Simulation summary

r2SCAN on HSE06 geometries run on diamond (C), substitutional Sc, charge 0, spin 1/2, about Cs symmetry, nucleus: C with 4 C at 1.52 to 1.55 Å, 2.23 Å from the atom with the most spin, mean of 2 alike (remark: in a test radical the isotropic part was over 25% off the all-electron value) finished: isotropic ¹³C hyperfine coupling a = 31.1 MHz, axial ¹³C hyperfine coupling b (A∥ = a + 2b) = 3.85 MHz
DD-PBE0 on HSE06 geometries run on 3C-SiC (F-43m), Ag at the Si position, 3C polytype, charge +1, spin 1, about C3v symmetry, nucleus: C with 3 Si at 1.85 to 1.88 Å and 1 Ag at 2.13 Å, with the most spin, mean of 3 alike finished: isotropic ¹³C hyperfine coupling a = 17.0 MHz, axial ¹³C hyperfine coupling b (A∥ = a + 2b) = 17.8 MHz, net spin on the atom (in its Voronoi cell) = 0.390 electrons